Calculations on a surface Zn atom (bonded to 4 O, and to Cl of the adsorbate; 1.0 Å below the adsorbate-free surface's top heavy atom) beside intact adsorbed BCl3 on hydroxylated wurtzite ZnO(0001), with 5.6 bridging OH per nm² (coverage 0.92 per nm²) with HSE06 ΔSCF on r2SCAN+rVV10 geometries (remark: its lab check passed, but had no case like this; the slab has an unscreened polarization field; the slab's own field lowers the top's lines by roughly 0.2 eV against the substrate's; its calibration, in a metal, may not carry over; at best metastable, as a reacted form is lower; a bond of the surface opens) yield a Zn 2p3/2 BE (vs. E_vac of the adsorbate-free surface, one-point calibration to experiment) of 1024.14 eV.